Computed values

Task: estimate the DFT-HSE06 result for O vacancy with 2 added H atoms near the amorphous Al2O3/amorphous InGa3Zn2O8 interface (5.2 Å from interface 1 on the amorphous Al2O3 side) (remark: one site in one model; a lower structure may be missing; not checked against measurements).
Answer: binding energy (positive if bound) relative to 2 separate atoms of interstitial H 4.1 Å into the amorphous Al2O3 (Fermi level at the CBM of amorphous InGa3Zn2O8) 1.00 eV